Compound  Case  Theory  Remark  Binding energy of occupied level 26, counted from the highest, with levels of like energy grouped [eV]
gaseous Ga(NH2)(NHtBu)2  name: amidobis(tert-butylamido)gallium  G0W0@ωB97X-D3(BJ)//ωB97X-D3(BJ)  not checked against measurements  27.2